First-principles data

hexagonal GaN, Co dopant on a Ga site, charge 0, spin 2, about Cs symmetry, nucleus: Ga with 4 N at 1.94 to 1.96 Å, 3.16 Å from the atom with the most spin
functional: PBEsol on HSE06 geometries
remark: not a gapped ground state in this method; the isotropic part lacks core polarization
isotropic ⁶⁹Ga hyperfine coupling a: 5.43 MHz
axial ⁶⁹Ga hyperfine coupling b (A∥ = a + 2b): 1.38 MHz